Calculated properties

compound, space group, system, method, remark, ΔE_sub [eV]
PtPdGe4, R-3m, "Ag-for-Pt substitution, 1 out of 4", vdW-DF-cx, doubtful: it includes the strain energy of another functional's geometry, 1.8